Computed values

reaction Ru(dmbd)(CO)3(g) + 5/4 CH3CH2OH(g) → Ru(s) + 5/4 dmbd(g) + 5/4 CH3CHO(g) + 3/2 CO2(g), dmbd: 2,3-dimethylbutadiene
functional: ωB97M(2) with measured sublimation enthalpies
remark: the same calculation in ωB97M-V missed its lab check
reaction enthalpy ΔH at T = 298 K: 0.66 eV